Formula & Space group & Method & Volume [Å³ per atom] \\
\hline
MoCrYN$_4$ & Pmmn & r2SCAN & 11.4 \\
W$_2$TaGe & P4/nmm & r2SCAN & 16.1 \\
SnNiSb$_2$S$_6$ & R3 & r2SCAN+rVV10 & 22.9 \\
SnZnSe$_2$ & P3m1 & r2SCAN+rVV10 & 24.9 \\
YSbO$_4$ & P2/c & r2SCAN & 12.6 \\
MgVSiO4 & Cmcm & r2SCAN & 10.7 \\
RuAlSrBaO$_6$ & F$\bar{4}$3m & HSE06 & 11.7 \\
GdMoO5 & P21/c & r2SCAN & 14.9 \\
WLuN$_3$ & Pnma & r2SCAN & 11.5 \\
GaFe$_3$O$_6$ & Cm & r2SCAN+U & 11.0 \\
Hf4PtSi5 & P4/m & r2SCAN & 16.3 \\
ZrMg$_2$O$_3$ & P$\bar{3}$m1 & r2SCAN & 10.3 \\
PtHfTeSe6 & P2/m & r2SCAN+rVV10 & 24.8 \\
GaAg$_3$I$_4$ & P1 & r2SCAN+rVV10 & 32.9 \\
NbV3Mn6 & P4/mmm & r2SCAN & 14.2 \\
In$_2$GeTe$_4$ & P1 & r2SCAN+rVV10 & 33.3 \\
MnFr$_4$Cl$_6$ & P4/m & r2SCAN+U+rVV10 & 33.1 \\
MoIr$_2$O$_7$ & P4$_2$/mmc & r2SCAN+rVV10 & 12.5 \\
Be$_4$HgSe$_5$ & Pna2$_1$ & r2SCAN & 19.1 \\
Cu$_3$YO$_6$ & P$\bar{3}$m1 & r2SCAN & 11.8 \\
Pd$_3$Nd$_2$Sb$_4$ & P$\bar{4}$m2 & r2SCAN+rVV10 & 24.1 \\
HfGe$_2$N$_4$ & Pnma & r2SCAN & 11.9 \\
CoLa$_2$Sb$_3$ & P2$_1$/m & r2SCAN+rVV10 & 28.2 \\
FeMn$_2$Ti$_3$N & Fd$\bar{3}$m & PBEsol & 11.8 \\